According to r2SCAN, tetragonal Na2Zn2O3 (sodium zinc oxide) (P4_32_12) has an effective mass of electrons in the (001) plane of 0.31 m₀ and an electron effective mass along c of 0.30 m₀.
At the r2SCAN level, rhombohedral K6TlF12 (potassium thallium fluoride) (R-3) shows an effective mass of electrons in the (001) plane of 17 m₀ and an electron effective mass along c of 15 m₀.
According to r2SCAN+rVV10, RbLiPbCl6 (P312) has an effective mass of electrons in the (001) plane of 1.5 m₀ and an electron effective mass along c of 1.6 m₀.
At the r2SCAN+rVV10 level, monoclinic PbCPH6Cl3 (Pm) shows an effective electron mass in the b direction of 0.16 m₀, an electron effective mass along a of 1.0 m₀ and an effective electron mass along c* of 1.1 m₀.
According to r2SCAN, triclinic KAg2BiF8 (potassium silver bismuth fluoride) (P-1) has an electron effective mass m* along a direction tilted 9° from the reciprocal axis b* of 6.6 m₀ and a conduction-band effective mass at 9° from the a axis of 38 m₀.
At the r2SCAN+rVV10 level, trigonal Sr3Po2Se (P-3m1) shows an effective mass of electrons in the (001) plane of 0.37 m₀ and an electron effective mass along c of 0.38 m₀.
At the r2SCAN level, orthorhombic Rb2Pd3ZrS6 (rubidium palladium zirconium sulfide) (Fmmm) shows an electron effective mass along c of 0.74 m₀, an electron effective mass along a of 0.75 m₀ and an effective electron mass in the b direction of 1.5 m₀.
At the r2SCAN+U level, Fr2LiCrF6 (P-3m1) shows an effective mass of electrons in the (001) plane of 20 m₀ and an electron effective mass along c of 42 m₀.